First-principles data

[harmonic transition-state theory on RPBE//rev-vdW-DF2] the reaction CH3CHCH2* → CH2CHCH2* + H* on Rh(111) precovered with 4.0 CH3C per nm², 1.01 nm² cell (remark: the reactant is unbound in this method, so this means little): log10 of the forward rate constant in s⁻¹ at 200 °C = 8.8, log10 of the forward rate constant in s⁻¹ at 300 °C = 9.4, log10 of the forward rate constant in s⁻¹ at 400 °C = 9.9